Calculated properties

crystal & symmetry & system & theory & remark & result \\
\hline
Zn$_{4}$SSe$_{2}$Te & C2/m & - & PBEsol & - & electronic density of states near the Fermi level (within about 0.2 eV) 0.178 states/eV per atom \\
ScPdNi$_{4}$ & F-43m & under uniaxial strain of -3% in the [110] direction & SG4 & - & electronic density of states near the Fermi level (within about 0.2 eV) 1.146 states/eV per atom; total energy per atom referenced to zero strain 9.070 meV atom⁻¹; applied uniaxial stress (σ > 0 for tension) -7.840 GPa \\
Ti$_{2}$TaSn & Cmcm & - & r2SCAN+SOC & - & electronic density of states near the Fermi level (within about 0.2 eV) 0.813 states/eV per atom \\
Ta$_{2}$WMoN$_{4}$ & Amm2 & - & PBEsol & - & electronic density of states near the Fermi level (within about 0.2 eV) 0.396 states/eV per atom; Voigt–Reuss–Hill shear modulus 209.7 GPa; E$_{Hill}$ 530.1 GPa; isotropic Poisson ratio (VRH) 0.264; longitudinal sound velocity v$_{l}$ (polycrystalline) 6.820 km/s; isotropic aggregate V$_{S}$ 3.862 km/s \\
TaPt & P4/mmm & - & PBEsol & - & electronic density of states near the Fermi level (within about 0.2 eV) 0.556 states/eV per atom; Fermi-surface average of v$_{F}$ 6.295 10⁵ m/s; Voigt–Reuss–Hill shear modulus 130.4 GPa; E$_{Hill}$ 337.6 GPa; C11 504.1 GPa; C12 109.5 GPa \\
HfNbBN & R3m & - & PBEsol & - & electronic density of states near the Fermi level (within about 0.2 eV) 0.369 states/eV per atom; Fermi-surface average of v$_{F}$ 5.474 10⁵ m/s; Voigt–Reuss–Hill shear modulus 158.2 GPa; E$_{Hill}$ 393.4 GPa; C11 452.9 GPa; C12 151.5 GPa \\
CaIrAl$_{3}$ & I4mm & - & r2SCAN & - & electronic density of states near the Fermi level (within about 0.2 eV) 0.510 states/eV per atom; direction-averaged Drude plasma frequency 5.631 eV; ħω_p,ab 5.809 eV; Drude plasma frequency for light polarized along c 5.256 eV; bulk resistivity × MFP, directional mean 10.62 10⁻¹⁶ Ω m²; basal-plane ρλ 10.15 10⁻¹⁶ Ω m² \\
Sr$_{2}$Y & I4/mmm & at the lattice parameters of Sr$_{2}$Ca & rSCAN & doubtful & electronic density of states near the Fermi level (within about 0.2 eV) 2.046 states/eV per atom \\
Ru$_{2}$Pt & R32 & - & r2SCAN & - & electronic density of states near the Fermi level (within about 0.2 eV) 1.087 states/eV per atom; direction-averaged Drude plasma frequency 5.237 eV; ħω_p,ab 5.011 eV; Drude plasma frequency for light polarized along c 5.660 eV; bulk resistivity × MFP, directional mean 7.241 10⁻¹⁶ Ω m²; basal-plane ρλ 8.503 10⁻¹⁶ Ω m² \\
Ba$_{2}$NiCuAs$_{2}$ & P-6m2 & at the lattice parameters of Ba$_{2}$NiAuAs$_{2}$ & r2SCAN & - & electronic density of states near the Fermi level (within about 0.2 eV) 0.508 states/eV per atom; spin polarization P close to the Fermi level -43.38 %; maximum atom-resolved spin moment 0.273 μB; direction-averaged Drude plasma frequency 2.624 eV; ħω_p,ab 3.209 eV; bulk resistivity × MFP, directional mean 27.03 10⁻¹⁶ Ω m² \\
Ti$_{2}$GaN & R-3m & shear strain of +1.5% between the [1-100] and [0001] directions & AM05 & - & electronic density of states near the Fermi level (within about 0.2 eV) 0.419 states/eV per atom; Fermi-surface average of v$_{F}$ 3.351 10⁵ m/s; total energy per atom referenced to zero strain 0.923 meV atom⁻¹; shear component of the stress tensor 1.579 GPa \\
SrCaBr2 & R-3m & - & HSE06 & - & electronic density of states near the Fermi level (within about 0.2 eV) 0.308 states/eV per atom; Fermi-surface average of v$_{F}$ 4.627 10⁵ m/s \\